First-principles data

monoclinic Cu3AsS4 (space group Pc) | PBEsol | heat of formation: -0.18 eV atom⁻¹ [lab value: Cu3AsS4 (enargite, Pmn21): formation enthalpy -179 kJ/mol (298.15 K)]
SrMoCO2 (space group P4/mmm) | SOGGA | heat of formation: -1.29 eV atom⁻¹
cubic rhodium cobalt nitride (RhCo3N) (space group Pm-3m) | LDA (remark: doubtful: it includes the strain energy of another functional's geometry) | heat of formation: -0.04 eV atom⁻¹
LiAgHgSiTe4 (space group Pc) | r2SCAN (remark: doubtful: it includes the strain energy of another functional's geometry) | heat of formation: -0.34 eV atom⁻¹